Calculated properties

monoclinic HfO₂, Br incorporated on the O sublattice, on the O site with 3 Hf neighbours at a mean 2.08 Å, net spin 0 μB at charge +3 and 1 μB at charge +2
functional: HISS
remark: it has rearranged away from the named sites; one charge is never the lowest (negative U); this method missed its lab check
(+3/+2) defect level above the top of the valence band: 1.60 eV
(+3/+2) defect level below the bottom of the conduction band: 4.97 eV

4H-SiC (P63mc), interstitial Mo, in its lowest form at each charge
functional: HSE06
remark: the spin is unsure; not checked against measurements
(+2/+1) defect level above the top of the valence band: 0.84 eV
linear pressure coefficient of ε(+2/+1) − E_VBM: 0 meV/GPa
d(E_C − E_T)/dp, +2/+1 level: 2 meV/GPa

beta-Si₃N₄, Ta incorporated on the Si sublattice, net spin 1 μB at charge 0 and 0 μB at charge -1
functional: HISS
remark: the spin is unsure; this method missed its lab check
(0/−1) defect level above the top of the valence band: 5.00 eV
(0/−1) defect level below the bottom of the conduction band: 1.63 eV

1T-HfS₂, interstitial Mo
functional: HSE06
remark: a lower state may be missing; a less sure level; may be too deep; less sure for a partly filled d or f shell; this method missed its lab check
(+2/+1) defect level above the top of the valence band: 1.68 eV
(+2/+1) defect level below the bottom of the conduction band: 0.16 eV

Si, pair made of interstitial Li and the vacancy, net spin 2 μB at charge +1 and 3 μB at charge 0
functional: HSE06
remark: the spin is unsure
(+1/0) defect level above the top of the valence band: 0.16 eV
(+1/0) defect level below the bottom of the conduction band: 0.98 eV

monoclinic ZrO₂ (P2₁/c), C incorporated on the O sublattice, on the 4e site with 3 Zr + 1 O neighbours at a mean 2.21 Å
functional: G0W0 from r²SCAN + r²SCAN relaxation energies
remark: the host's gap may be too narrow; not converged with the cell's size; not checked against measurements
(−1/−2) defect level above the top of the valence band: 3.37 eV

interstitial Se inside the layer in free-standing monolayer MoSSe (Janus 2H)
functional: rev-vdW-DF2
remark: the same atoms are lower as another defect; its spin or shape changed in this method; such values missed their lab check
(0/−1) defect level above the top of the valence band: 2.01 eV
(0/−1) defect level below the bottom of the conduction band: -0.39 eV
Fermi-level position of the 0/-1 charge-state transition, with the vacuum level as zero: -3.86 eV

diamond (C), substitutional Nb dopant, in its lowest form at each charge
functional: r²SCAN
(0/−1) defect level above the top of the valence band: 3.08 eV
linear pressure coefficient of ε(0/-1) − E_VBM: 2 meV/GPa
d(E_C − E_T)/dp, 0/-1 level: 3 meV/GPa

Ge, substitutional F dopant
functional: r²SCAN with HSE06 band edges
remark: an unsure finite-size correction; not converged with the cell's size; spin-orbit coupling matters here, and is left out; a charge may not be stable; this method missed its lab check
(−1/−3) defect level above the top of the valence band: 0.60 eV
(−1/−3) defect level below the bottom of the conduction band: 0.16 eV

ordered Hf₀.₅Zr₀.₅O₂ (Pc), pair made of Si incorporated on the Hf sublattice and C incorporated on the O sublattice, an ordered alloy, in its lowest form at each charge
functional: HSE06
remark: its two charges lie on unlike sites or axes; not checked against measurements
(+1/−2) defect level above the top of the valence band: 3.52 eV
linear pressure coefficient of ε(+1/-2) − E_VBM: 10 meV/GPa
d(E_C − E_T)/dp, +1/-2 level: 1 meV/GPa

2H-MoTe₂ (P6₃/mmc), Hf incorporated on the Mo sublattice
functional: r²SCAN+rVV10 with HSE06 band edges
remark: spin-orbit coupling matters here, and is left out; less sure for a partly filled d or f shell
(0/−1) defect level above the top of the valence band: 0.41 eV
(0/−1) defect level below the bottom of the conduction band: 0.78 eV
(−1/−2) defect level above the top of the valence band: 0.70 eV
(−1/−2) defect level below the bottom of the conduction band: 0.49 eV

La_W point defect in suspended monolayer 2H-WSe₂
functional: HSE06
remark: such values missed their lab check
(−1/−2) defect level above the top of the valence band: 1.78 eV
(−1/−2) defect level below the bottom of the conduction band: 0.30 eV
Fermi-level position of the -1/-2 charge-state transition, with the vacuum level as zero: -3.69 eV

ordered Ge₀.₂₅Si₀.₇₅ (P4̄m2), Gd incorporated on the Si sublattice, an ordered alloy, on the 2g site with 2 Si + 2 Ge neighbours at a mean 2.38 Å
functional: G0W0 from r²SCAN + r²SCAN relaxation energies
remark: not converged with the cell's size; not checked against measurements; 4f levels left out
(+1/0) defect level above the top of the valence band: 0.27 eV
(0/−1) defect level above the top of the valence band: 0.57 eV

Pd_S point defect in suspended monolayer 2H-MoS₂
functional: rev-vdW-DF2
remark: such values missed their lab check
(0/−1) defect level above the top of the valence band: 1.87 eV
(0/−1) defect level below the bottom of the conduction band: -0.14 eV
Fermi-level position of the 0/-1 charge-state transition, with the vacuum level as zero: -4.29 eV

tetragonal PbTiO₃ (P4mm), interstitial F
functional: DD-RSH-CAM
remark: a lower state may be missing; not converged with the cell's size; the guest may have taken a host atom's site; this method missed its lab check
(+2/+1) defect level above the top of the valence band: 0.32 eV
(+2/+1) defect level below the bottom of the conduction band: 3.56 eV

single Na interstitial in silicon-rich amorphous SiN:H with 13% H content, mean over cells' lowest sites
functional: PBEsol on r²SCAN geometries
remark: not checked against measurements; the glass is a bond-switching model; charge or spin leaves the guest in some cells
(+1/0) defect level above the top of the valence band: 1.74 eV